Simulation summary

Q: What does BEEF-vdW on rev-vdW-DF2 geometries give for an ordered monolayer of the carboxylic acid C7HF5O2 (R-COOH → RCOO* + H*, R = pentafluorophenyl, H* on a surface anion) on clean TiO2 anatase (101) (2.58 molecules/nm², 1 per cell) (remark: this kind of calculation missed its lab check; such changes were mostly too negative)?
A: The change in work function after coating, taken as the vacuum-level step with band bending neglected is -0.54 eV.

Q: What does optB88-vdW//rev-vdW-DF2 give for the reaction CH3CH2I* → C2H5* + I* on Ru(0001) precovered with 11.8 F per nm² (1.02 nm² cell) (remark: the same calculation in rev-vdW-DF2 missed its lab check on clean surfaces' barriers; the barrier may be far too high, as the path may not begin at the reactant's lowest pose; only an estimate, as no saddle converged)?
A: The forward activation barrier from the adsorbed reactant is 2.02 eV, the ETS relative to the gas-phase reactant is 0.56 eV and the change in transition-state energy from the clean surface, with both energies relative to the gas is 1.85 eV.

Q: What does RPBE//r²SCAN+rVV10 give for the ligand transfer F* + SOCl2 → Cl* + SOFCl, which hands Cl to a top Zr atom (originally bonded to 5 F and 3 O) on ZrO2(-111) (monoclinic, fluorinated surface, 18.0 F/nm²) (1.33 nm^2 surface supercell) (remark: not checked against measurements; the starting site has a lower form; the surface is metastable, as it has a lower form)?
A: The adsorption energy before reaction (negative if bound) is 0.33 eV.

Q: What does r²SCAN with HSE06 band edges give for Ru substituting for Si in silicon carbodiimide nitride (Aea2, orthorhombic) (remark: less sure for a partly filled d or f shell; the host's gap may be too narrow)?
A: The (+/0) donor level above the valence band is 1.53 eV, the (+/0) donor level below the conduction band is 4.25 eV, the (0/-) acceptor level above the valence band is 2.93 eV and the (0/-) acceptor level below the conduction band is 2.84 eV.

Q: What does r²SCAN ΔSCF on r²SCAN+rVV10 geometries give for a Si atom (bonded to 3 H and Si) of intact adsorbed Si2H6 on hydroxylated wz-ZnO(0001) (5.6 μ-OH nm⁻²) (adsorbed at a surface density of 0.92 × 10¹⁴ per cm²) (remark: not checked against measurements; the slab has an unscreened polarization field; at best metastable, as a reacted form is lower; a bond of the surface opens)?
A: The Si 2p3/2 core-electron binding energy shift (ΔCEBE) relative to Si bound to 3 H and Si in an isolated Si2H6 molecule is -3.34 eV, the Si 2p3/2 BE shift due to initial-state effects (ref. Si bound to 3 H and Si in Si2H6 vapour) is -1.65 eV and the Si 2p3/2 final-state shift vs. Si with 3 H and one Si as nearest neighbors in Si2H6 vapor is -1.69 eV.

Task: estimate the HSE06 on r²SCAN geometries result for a Ga atom (bonded to 5 O; to 4 O without the defect; 2.47 Å from the defect) at an O vacancy (charge +2; the missing O was bonded to 2 Ga and 1 Zn; nearest metals Ga at 2.1 Å, Ga at 2.5 Å, Zn at 2.6 Å, Ga at 2.9 Å and Ga at 3.3 Å) in amorphous Ga-Zn oxide (Ga:Zn = 5:1) (remark: such values missed their lab check; a learned potential made the glass; includes a lasting rearrangement of the glass).
Answer: C_Q(⁷¹Ga) 9.5 MHz

Q: What does HSE06 give for Ru in an interstitial position in Al4Sb3As (P-43m, cubic) (atomically ordered alloy) (remark: a lower state may be missing; spin-orbit coupling matters here, and is left out; less sure for a partly filled d or f shell; a charge may not be stable; this method missed its lab check)?
A: The (2+/+) double donor level above the valence band is 0.28 eV and the (2+/+) double donor level below the conduction band is 1.15 eV.

Task: estimate the r2SCAN result for Fe-substituted GaN in the layered hexagonal phase, kept flat, with Fe at 8.33% cation-site occupancy (unstressed, disorder represented by a single Ga44Fe4N48 quasirandom cell) (remark: not checked against measurements).
Answer: total energy relative to the wurtzite structure 455.6 meV per formula unit

Task: estimate the rev-vdW-DF2 result for subsurface interstitial F in the ferromagnetic Co(0001) slab (F areal density 2.1 nm⁻², energetically preferred site in the top 2.15 Å of the solid).
Answer: smallest of the three fluorine vibration frequencies in the rigid-lattice approximation 331 cm^-1, F vibrational frequency (second highest of three modes, frozen lattice) 344 cm^-1 and F vibrational frequency (highest of three modes, frozen lattice) 471 cm^-1

Q: What does PBEsol on HSE06 geometries give for Sb substituting for Ga in monoclinic gallia (charge +1, spin 1/2, on the Ga site with 6 O at a mean 2.00 Å, about Cs symmetry, nucleus: O with 3 Ga at 1.89 to 2.15 Å and 1 Sb at 2.09 Å, 2.09 Å from the atom with the most spin) (remark: this charge is never the stable one; the sign means little, as η is near 1)?
A: The CQ(¹⁷O) is 2.23 MHz.

Q: What does HSE06 on r²SCAN+rVV10 geometries give for γ-InSe (R3m) with Cd on 3.12% of the In sites (5.3×10²⁰ cm⁻³) (bulk layered crystal, periodic array of neutral dopants, site beside 3 Se and 1 In (in its layer's lower half, along z), at the undoped r2SCAN+rVV10 lattice, site symmetry 3m, no spin-orbit coupling) (remark: not checked against measurements; another form is close in energy, and other methods may prefer it)?
A: The E_VBM − EF (pristine host, rigid bands, equal hole concentration) is 0.320 eV and the rigid-band density of states at the Fermi level of the undoped host at the same hole concentration is 2.8e+21 per eV per cm³.

Q: What does r²SCAN with HSE06 band edges give for interstitial Co in InAl3As4 (P-43m) (an ordered alloy) (remark: a lower state may be missing; less sure for a partly filled d or f shell; a charge may not be stable)?
A: The (2+/+) double donor level above the valence band is 0.07 eV and the (2+/+) double donor level below the conduction band is 2.08 eV.